TiN (Fm-3m), Fe dissolved, chemical potentials bounded by the elemental phases or spontaneous vacancy formation, competing compounds not considered
functional: optB86b-vdW on r2SCAN geometries
remark: the same calculation in r2SCAN missed its lab check
equilibrium activation energy for diffusion by the Ti vacancy mechanism, relative to its most stable site (Ti-rich limit): 5.55 eV
Ti-rich equilibrium activation enthalpy of diffusion via V_N, with its most stable site as the zero of energy: 2.99 eV
N-rich equilibrium activation enthalpy of diffusion via V_Ti, with its most stable site as the zero of energy: 3.04 eV
equilibrium activation energy for diffusion by the N vacancy mechanism, relative to its most stable site (N-rich limit): 10.54 eV

TiSi2 (Fddd), W dissolved, chemical potentials bounded by the elemental phases or spontaneous vacancy formation, competing compounds not considered
functional: optB86b-vdW on r2SCAN geometries
remark: the same calculation in r2SCAN missed its lab check
equilibrium activation energy for diffusion by the Ti vacancy mechanism, relative to its most stable site (Ti-rich limit): 9.13 eV
Si-rich equilibrium activation enthalpy of diffusion via V_Ti, with its most stable site as the zero of energy: 7.48 eV

Ti2N (P4_2/mnm), Sn dissolved, chemical potentials bounded by the elemental phases or spontaneous vacancy formation, competing compounds not considered
functional: optB86b-vdW on r2SCAN geometries
remark: the same calculation in r2SCAN missed its lab check; this route is in doubt
equilibrium activation energy for diffusion by the Ti vacancy mechanism, relative to its most stable site (Ti-rich limit): 4.79 eV
N-rich equilibrium activation enthalpy of diffusion via V_Ti, with its most stable site as the zero of energy: 2.61 eV

Ti5Si3 (P63/mcm), dissolved Ru, rich limits set by the pure elements or spontaneous vacancies, ignoring other compounds
functional: optB86b-vdW on r2SCAN geometries
remark: the same calculation in r2SCAN missed its lab check
equilibrium activation energy for diffusion by the Ti vacancy mechanism, relative to its most stable site (Ti-rich limit): 5.99 eV
Si-rich equilibrium activation enthalpy of diffusion via V_Ti, with its most stable site as the zero of energy: 4.39 eV